Computed values

Task: estimate the r²SCAN result for the (0 0 1) surface plane of LaRuGe3 in No. 107.
Answer: surface energy 1.28 J/m2

Q: What does LDA give for the (4 1 1) surface plane of Mo5Cr4 in No. 139 (spin-paired calculation)?
A: The surface energy is 3.35 J/m2.

Q: What does r²SCAN give for Zr6Rh7Ga16 in No. 225 (remark: −1.85 eV on another face)?
A: The adsorption energy of OH by r2SCAN is -3.038 eV.

Task: estimate the HSE06 result for NbGe32Si31 in No. 215.
Answer: computed band gap 0.79 eV

Task: estimate the r2SCAN+D4 result for the (0 0 1) surface plane of HfSiTe in No. 129.
Answer: work function 4.77 eV

Task: estimate the r2SCAN+rVV10 result for BiGeTe3 in No. 148.
Answer: density 6.51 g/cm³, energy above competing phases -30 meV/atom and cohesive energy 3.02 eV/atom

Task: estimate the r2SCAN+rVV10 result for the (1 0 0) surface plane of ordered ZnTe0.8Se0.2 in No. 44.
Answer: surface energy 0.45 J/m2

Q: What does r2SCAN+rVV10 give for the (10-11) surface of ScAl2B6 in P6/mmm?
A: The surface energy is 2.06 J/m2.

Q: What does r2SCAN, quasi-harmonic to first order give for PtGe2 in No. 58?
A: The mean linear thermal expansion at 300 K by r2SCAN is 14.7 10⁻⁶/K, the mean Grüneisen parameter at 300 K by r2SCAN is 2.11, the thermal pressure coefficient at 300 K by r2SCAN is 4.71 MPa/K, the thermal expansion along a at 300 K by r2SCAN is -3.2 10⁻⁶/K, the thermal expansion along b at 300 K by r2SCAN is -1.3 10⁻⁶/K and the thermal expansion along c at 300 K by r2SCAN is 48.6 10⁻⁶/K.

Q: What does HSE06 give for argyrodite Ag9GaSe6 in No. 198?
A: The computed least direct gap is 0.68 eV and the computed band gap with spin-orbit coupling is 0.62 eV.

Q: What does r²SCAN give for the (100) surface of CaLa4N4 in I4/m?
A: The work function is 2.65 eV.

Task: estimate the r2SCAN with spin-orbit coupling, by independent particles and with the shift to HSE06's gap, where absorption reaches 1 per μm result for Ba3SiO5 in No. 140 (gap: HSE06, wavelength: 589, thickness: 500) (remark: 0.54 eV above the gap).
Answer: photon energy at which absorption reaches 1 per μm with spin-orbit coupling 5.52 eV